r²SCAN ΔSCF on r²SCAN+rVV10 geometries gives an O atom (in CO; bonded to C) of reacted W(CO)6 (split into C5O5W (on Ge) and CO (on Ge)) on clean (100) surface of germanium with p(2×2) ordering of buckled dimers (coverage 0.78 per nm²) (remark: its lab check passed, but had no case like this; other products may be lower; less sure, as electrons probably drifted into a level that the hole pulls down) an O 1s core-level binding energy (CLBE, from the surface's pre-adsorption vacuum level, aligned to one measured peak) of 538.23 eV.